First-principles data

crystal; case; theory; remark; activation energy of non-dissociative desorption at 250 °C (Arrhenius) [eV]; log10 of the attempt frequency for molecular desorption in s⁻¹ at 250 °C; log10(k_des/s⁻¹) for molecular desorption at 150 °C; log10(k_des/s⁻¹) for molecular desorption at 250 °C; log10(k_des/s⁻¹) for molecular desorption at 350 °C
methylated amorphous SiO2 (a model of SiOCH), with 2.8 Si-CH3 and 1.4 OH per nm²; tricarbonyl(cycloheptatriene)molybdenum adsorbed, 1.45 nm² cell; transition-state theory on r2SCAN+rVV10; "not checked against measurements; one patch of a glass that a learned potential made; the slab may have a lower form"; 0.71; 18.5; 10.0; 11.7; 12.8